{"formula": "Ir2N", "sg": "Fm-3m", "xc": "DFT (r2SCAN)", "E_f [eV per atom]": 1.54}
{"formula": "full-Heusler LiIrGa2", "xc": "DFT-LDA", "E_f [eV per atom]": -0.52}
{"formula": "Al3P2Sb", "sg": "Imm2", "xc": "PET-MAD-S 1.6 (machine-learned potential)", "E_f [eV per atom]": -0.52}
{"formula": "CaGaSiH", "sg": "P3m1", "xc": "DFT-LDA", "E_f [eV per atom]": -0.49}
{"formula": "half-Heusler LuPdSb", "sg": "F-43m", "xc": "PET-OMat-S (machine-learned potential)", "E_f [eV per atom]": -1.07}
{"formula": "LuTi3N4", "sg": "Pm-3m", "xc": "PW91", "remark": "doubtful: it includes the strain energy of another functional's geometry", "E_f [eV per atom]": -1.89}
{"formula": "Zr2TiB6", "sg": "R-3m", "xc": "DFT (PBEsol)", "E_f [eV per atom]": -1.06}
{"formula": "Ga2AlN3", "sg": "I-4m2", "xc": "DFT (PBEsol)", "E_f [eV per atom]": -0.91}
{"formula": "half-Heusler TiCoSb", "sg": "F-43m", "xc": "DFT (PBEsol)", "E_f [eV per atom]": -0.72}
{"formula": "ScTaO4", "sg": "I-4m2", "xc": "DFT (r2SCAN)", "remark": "doubtful: it includes the strain energy of another functional's geometry", "E_f [eV per atom]": -3.45}
{"formula": "B3N2As", "sg": "I-4m2", "xc": "DFT-LDA", "remark": "doubtful: it includes the strain energy of another functional's geometry", "E_f [eV per atom]": -0.49}
{"formula": "ordered Hf0.5Ti0.5C", "sg": "P4/nmm", "xc": "DFT (PBEsol)", "E_f [eV per atom]": -0.91}
{"formula": "ZrWAlC", "sg": "P6_3mc", "xc": "DFT (PBE)", "E_f [eV per atom]": -0.41}
{"formula": "MoTaCN", "sg": "P3m1", "xc": "DFT (r2SCAN)", "E_f [eV per atom]": -0.58}
{"formula": "defect chalcopyrite ZnIn2Se4", "xc": "rev-vdW-DF2", "E_f [eV per atom]": -0.56}
{"formula": "MoTiC2", "sg": "R-3m", "xc": "DFT (r2SCAN)", "E_f [eV per atom]": -0.58}
{"formula": "Mg4Ag3Au", "sg": "Im-3m", "xc": "PET-OMAD-S (machine-learned potential)", "E_f [eV per atom]": -0.34}
{"formula": "B4P3N", "sg": "P-43m", "xc": "DFT (PBE)", "E_f [eV per atom]": -0.28}
{"formula": "Fe3Ag", "sg": "Pm-3m", "xc": "DFT (PBEsol)", "E_f [eV per atom]": 0.35}
{"formula": "Y2ScAlN4", "sg": "R-3m", "xc": "PET-OMat-S (machine-learned potential)", "E_f [eV per atom]": -1.56}
{"formula": "TiSiSe", "sg": "P4/nmm", "xc": "DFT (PBEsol)", "E_f [eV per atom]": -0.96}
{"formula": "Zr3TiC4", "sg": "Pm-3m", "xc": "PET-OMAD-S (machine-learned potential)", "E_f [eV per atom]": -0.87}
{"formula": "ScCu2", "sg": "I4/mmm", "xc": "PET-MAD-S 1.6 (machine-learned potential)", "E_f [eV per atom]": -0.25}
{"formula": "ZrRuSi", "sg": "F-43m", "xc": "DFT (r2SCAN)", "E_f [eV per atom]": -0.45}